Calculated properties

1. α-Al₂O₃(0001) after chlorination, bearing 5.1 terminal Cl and 5.1 bridging OH per nm², reaction O-H* + Hf(NEtMe)4 → O-Hf(NEtMe)3* + HNEtMe (first ligand exchange), 1.37 nm² simulation cell: r2SCAN+rVV10 zero-point correction to the adsorption energy before reaction 0.00 eV
2. bare wurtzite ZnO(10-10), reaction Zr(NMe2)4 → Zr(NMe2)3* + NMe2* (dissociative adsorption), 1.34 nm² cell: r2SCAN+rVV10 zero-point correction to the adsorption energy before reaction -0.03 eV, zero-point correction to the reaction energy (from the separated reactants to the product) -0.03 eV
3. α-cristobalite SiO2(101) with 4.9 single silanols per nm², reaction O-Ta(NMe2)4* + N2H4 → O-Ta(NMe2)3(NHNH2)* + HNMe2 (co-reactant's ligand exchange; following O-H* + Ta(NMe2)5 → O-Ta(NMe2)4* + HNMe2; the grafted Ta is bonded to one O of the surface), 1.63 nm² cell: r2SCAN+rVV10 zero-point correction to the adsorption energy before reaction 0.06 eV, zero-point correction to the reaction energy (from the separated reactants to the separated products) 0.05 eV
4. chlorinated monoclinic HfO2(-111), with 9.2 Cl per nm², ligand transfer Cl* + HI → I* + HCl, which hands I to a top Hf atom (originally bonded to 4 O and 3 Cl), 1.31 nm² cell: r2SCAN+rVV10 (remark: includes the strain of a crowded layer) zero-point correction to the adsorption energy before reaction 0.03 eV
5. bare Al(111), reaction Ti(NMe2)4 → Ti(NMe2)3* + NMe2* (dissociative adsorption), 1.10 nm² cell: r2SCAN+rVV10 zero-point correction to the adsorption energy before reaction 0.02 eV, zero-point correction to the reaction energy (from the separated reactants to the product) -0.01 eV
6. clean AlAs(110), reaction Zn(C2H5)2(g) → ZnC2H5* + C2H5* (dissociative adsorption; ZnC2H5 goes to the As atom and C2H5 to the Al atom) at two bonded surface atoms (bare Al and bare As), 1.36 nm² cell: r2SCAN+rVV10 zero-point correction to the adsorption energy before reaction 0.00 eV, zero-point correction to the reaction energy (from the separated reactants to the product) 0.01 eV
7. clean (1̄11) face of m-ZrO₂, reaction ZnEt2 → ZnEt* + Et* (dissociative adsorption), computational cell spanning 1.33 nm^2: r2SCAN+rVV10 zero-point correction to the adsorption energy before reaction 0.00 eV, zero-point correction to the reaction energy (from the separated reactants to the product) -0.01 eV
8. LiF(100), ligand transfer F* + GaCl3 → Cl* + GaFCl2, which hands Cl to a top Li atom (originally bonded to 5 F), 1.18 nm² cell: r2SCAN+rVV10 zero-point correction to the adsorption energy before reaction 0.01 eV